Simulation summary

We ran GGA-PBE on B3 OZn (-1% equibiaxial strain in (111)) and found that its unit-cell edge length a is 4.601 Å, its density is 5.551 g/cm³, its nearest-neighbor distance averaged over all atoms is 1.992 Å, its min. O–1NN distance is 1.992 Å, its maximum first-shell bond length around oxygen is 1.994 Å and its strain along the (111) plane normal is 0.825 %. As measured, unstrained OZn (P63mc) has a density of 5.606 g/cm³ (bulk). As measured, unstrained OZn (zinc blende, F-43m) has a = 4.463 Å.

When HfO$_2$ (P4$_2$/nmc, tetragonal) (+1.5% shear, axes [100] and [001]) is calculated with PET-OMAD-S (machine-learned potential), the strain-induced change in total energy is 0.209 meV/atom and the τ$_{shear}$ is 0.408 GPa.